Formula & Space group & Functional & Remark & Electron effective mass [electron masses] \\
\hline
KRhO$_2$ & P6$_3$/mmc & WC & - & 1.22 \\
CdIn$_4$Sb$_4$Se & R3m & HSE06 hybrid DFT & doubtful: the gap is so narrow that the bands may be inverted & 0.02 \\
ordered Rb$_{0.5}$Na$_{0.5}$LiTe & P4mm & TASK & - & 0.35 \\
Be2SnZn2Te5 & Imm2 & TASK & - & 0.59 \\